{"formula": "SiO₂(101) (α-cristobalite, 4.9 single silanols/nm²)", "case": "reaction O-H* + POCl3 → O-POCl2* + HCl (first ligand exchange), lateral cell size 1.63 nm²", "xc": "r2SCAN+rVV10", "ε_HOMO of the starting slab relative to the vacuum level [eV]": -8.31, "slab ε_LUMO referenced to the vacuum level (before reaction) [eV]": -1.59, "outward dipole moment of the cell at the transition state relative to the unreacted surface [e Å]": -0.07}
{"formula": "amorphous Si3N4 with 4.3 F and 4.3 NH per nm²", "case": "etch step (*N)SiF3 + ClF3(g) → *N(ClF2) + SiF4(g) (ClF3 breaking the last Si-N back bond; once the site has reacted with 2 HF), at the Si that starts bonded to F at 1.57, F at 1.58, F at 1.58 and N at 1.67 Å, whose 1.67 Å bond breaks, 1.16 nm² cell", "xc": "r2SCAN+rVV10", "remark": "its edge-sharing tetrahedra may be unusually reactive; one patch of a glass that a learned potential made; one site of one small amorphous model; the surface is metastable, as it has a lower form", "slab HOMO energy vs. vacuum after reaction, with any gas-phase product removed [eV]": -6.42, "lowest unoccupied energy level of the slab relative to vacuum after the reaction step and removal of any gaseous product [eV]": -3.73, "outward surface dipole change per cell from before to after the step, with any gas-phase product removed [e Å]": -0.13}